{"formula": "Au1 Ni1 Sb1 Sn1", "sg": "P3m1, no. 156", "case": "arsenic substituting for tin, on 1 of 9 sublattice sites", "xc": "r2SCAN", "lattice constant a [Å]": 4.126, "lattice constant c [Å]": 5.363, "mean distance from the doped site to its 6 nearest neighbours [Å]": 2.692, "change in volume per atom [%]": -0.500}
{"formula": "Ca3UO6", "sg": "R-3", "case": "Cd substituting for Ca, 1 in 12", "xc": "PBEsol", "lattice constant a [Å]": 9.554, "lattice constant c [Å]": 11.34, "mean distance from the doped site to its 6 nearest neighbours [Å]": 2.370, "change in volume per atom [%]": -0.281}
{"formula": "Au1 Sb2 Sn1", "sg": "I-42d, no. 122", "case": "indium substituting for tin, on 1 of 8 sublattice sites", "xc": "r2SCAN", "substitution energy [eV]": -0.06}
{"formula": "Y3Sb2S", "sg": "P-3m1", "case": "(10-10) surface, 14.4 Å film", "xc": "r2SCAN", "work function [eV]": 3.35}